{"formula": "gas-phase reaction GeEt4 + H2S → GeEt3(SH) + C2H6", "xc": "transition-state theory on ωB97M-V//PBE0-D3(BJ)", "remark": "not checked against measurements; the barrier from the reactants' complex may be much higher", "log10(k′/s⁻¹), with k′ the pseudo-first-order rate constant at 100 Pa co-reactant and 200 °C": -18.7, "log10(k′/s⁻¹), with k′ the pseudo-first-order rate constant at 100 Pa co-reactant and 300 °C": -14.9, "log10(k′/s⁻¹), with k′ the pseudo-first-order rate constant at 100 Pa co-reactant and 400 °C": -12.2}
{"formula": "gas-phase reaction SiH3(NSi2H6) + NH3 → SiH2(NH2)(NSi2H6) + H2", "case": "NSi2H6: disilylamido", "xc": "transition-state theory on r2SCAN-D4//PBE0-D3(BJ)", "remark": "not checked against measurements; the barrier from the reactants' complex may be much higher", "log10(k′/s⁻¹), with k′ the pseudo-first-order rate constant at 100 Pa co-reactant and 200 °C": -11.9, "log10(k′/s⁻¹), with k′ the pseudo-first-order rate constant at 100 Pa co-reactant and 300 °C": -9.4, "log10(k′/s⁻¹), with k′ the pseudo-first-order rate constant at 100 Pa co-reactant and 400 °C": -7.7}
{"formula": "the gas-phase reaction CoCp2 + H2 → CoCpH + CpH", "xc": "transition-state theory on PBE0-D3(BJ)", "remark": "not checked against measurements; the saddle lies below the separated products; a ground state's spin is unsure; the products need a change of spin; oxidative addition wasn't searched", "log10(k′/s⁻¹), with k′ the pseudo-first-order rate constant at 100 Pa co-reactant and 200 °C": -10.3, "log10(k′/s⁻¹), with k′ the pseudo-first-order rate constant at 100 Pa co-reactant and 300 °C": -7.7, "log10(k′/s⁻¹), with k′ the pseudo-first-order rate constant at 100 Pa co-reactant and 400 °C": -5.9}
{"formula": "gas-phase reaction Ru(Me-amd)3 + H2O → Ru(OH)(Me-amd)2 + HMe-amd", "case": "Me-amd: N,N'-dimethylacetamidinato", "xc": "transition-state theory on PBE0-D3(BJ)", "remark": "not checked against measurements; the saddle lies below the separated products; the barrier from the reactants' complex may be much higher", "log10(k′/s⁻¹), with k′ the pseudo-first-order rate constant at 100 Pa co-reactant and 200 °C": -1.8, "log10(k′/s⁻¹), with k′ the pseudo-first-order rate constant at 100 Pa co-reactant and 300 °C": -0.4, "log10(k′/s⁻¹), with k′ the pseudo-first-order rate constant at 100 Pa co-reactant and 400 °C": 0.1}
{"formula": "the gas-phase reaction SeMe2 + H2O → SeMe(OH) + CH4", "xc": "transition-state theory on PBE0-D3(BJ)", "remark": "not checked against measurements; the barrier from the reactants' complex may be much higher", "log10(k′/s⁻¹), with k′ the pseudo-first-order rate constant at 100 Pa co-reactant and 200 °C": -34.2, "log10(k′/s⁻¹), with k′ the pseudo-first-order rate constant at 100 Pa co-reactant and 300 °C": -27.7, "log10(k′/s⁻¹), with k′ the pseudo-first-order rate constant at 100 Pa co-reactant and 400 °C": -23.0}
{"formula": "gas-phase reaction W(NEt2)6 + H2O → W(NEt2)5(OH) + HNEt2", "xc": "transition-state theory on r2SCAN-D4//PBE0-D3(BJ)", "remark": "not checked against measurements; the barrier from the reactants' complex may be much higher", "log10(k′/s⁻¹), with k′ the pseudo-first-order rate constant at 100 Pa co-reactant and 200 °C": -22.5, "log10(k′/s⁻¹), with k′ the pseudo-first-order rate constant at 100 Pa co-reactant and 300 °C": -18.3, "log10(k′/s⁻¹), with k′ the pseudo-first-order rate constant at 100 Pa co-reactant and 400 °C": -15.3}
{"formula": "gas-phase reaction W(NtBu)2(NMe2)2 + SiH4 → W(NtBu)2H(NMe2) + SiH3(NMe2)", "xc": "transition-state theory on r2SCAN-D4//PBE0-D3(BJ)", "remark": "not checked against measurements; a lower saddle may have been missed", "log10(k′/s⁻¹), with k′ the pseudo-first-order rate constant at 100 Pa co-reactant and 200 °C": -4.5, "log10(k′/s⁻¹), with k′ the pseudo-first-order rate constant at 100 Pa co-reactant and 300 °C": -3.5, "log10(k′/s⁻¹), with k′ the pseudo-first-order rate constant at 100 Pa co-reactant and 400 °C": -2.8}
{"formula": "gas-phase reaction Zn(OEt)2 + H2S → Zn(OEt)(SH) + EtOH", "xc": "transition-state theory on PBE0-D3(BJ)", "remark": "not checked against measurements; the reactants first form a complex; the barrier from the reactants' complex may be much higher", "log10(k′/s⁻¹), with k′ the pseudo-first-order rate constant at 100 Pa co-reactant and 200 °C": 5.2, "log10(k′/s⁻¹), with k′ the pseudo-first-order rate constant at 100 Pa co-reactant and 300 °C": 4.7, "log10(k′/s⁻¹), with k′ the pseudo-first-order rate constant at 100 Pa co-reactant and 400 °C": 4.3}
{"formula": "gas-phase reaction Ru(acac)3 + NH3 → Ru(NH2)(acac)2 + Hacac", "case": "acac: acetylacetonato", "xc": "transition-state theory on ωB97M-V//PBE0-D3(BJ)", "remark": "not checked against measurements; the saddle lies below the separated products; a lower saddle may have been missed; the barrier from the reactants' complex may be much higher", "log10(k′/s⁻¹), with k′ the pseudo-first-order rate constant at 100 Pa co-reactant and 200 °C": -9.2, "log10(k′/s⁻¹), with k′ the pseudo-first-order rate constant at 100 Pa co-reactant and 300 °C": -7.2, "log10(k′/s⁻¹), with k′ the pseudo-first-order rate constant at 100 Pa co-reactant and 400 °C": -5.7}
{"formula": "gas-phase reaction ScCp3 + H2O → ScCp2(OH) + CpH", "xc": "transition-state theory on PBE0-D3(BJ)", "remark": "not checked against measurements; the reactants first form a complex; the barrier from the reactants' complex may be much higher", "log10(k′/s⁻¹), with k′ the pseudo-first-order rate constant at 100 Pa co-reactant and 200 °C": 5.3, "log10(k′/s⁻¹), with k′ the pseudo-first-order rate constant at 100 Pa co-reactant and 300 °C": 4.9, "log10(k′/s⁻¹), with k′ the pseudo-first-order rate constant at 100 Pa co-reactant and 400 °C": 4.6}
{"formula": "gas-phase reaction Ge(OMe)4 + NH3 → Ge(NH2)(OMe)3 + MeOH", "xc": "transition-state theory on ωB97M(2)//PBE0-D3(BJ)", "remark": "not checked against measurements; the barrier from the reactants' complex may be much higher", "log10(k′/s⁻¹), with k′ the pseudo-first-order rate constant at 100 Pa co-reactant and 200 °C": -6.3, "log10(k′/s⁻¹), with k′ the pseudo-first-order rate constant at 100 Pa co-reactant and 300 °C": -4.8, "log10(k′/s⁻¹), with k′ the pseudo-first-order rate constant at 100 Pa co-reactant and 400 °C": -3.7}
{"formula": "gas-phase reaction ZrMe4 + NH3 → ZrMe3(NH2) + CH4", "xc": "transition-state theory on r2SCAN-D4//PBE0-D3(BJ)", "remark": "not checked against measurements; the barrier from the reactants' complex may be much higher", "log10(k′/s⁻¹), with k′ the pseudo-first-order rate constant at 100 Pa co-reactant and 200 °C": 0.6, "log10(k′/s⁻¹), with k′ the pseudo-first-order rate constant at 100 Pa co-reactant and 300 °C": 1.1, "log10(k′/s⁻¹), with k′ the pseudo-first-order rate constant at 100 Pa co-reactant and 400 °C": 1.5}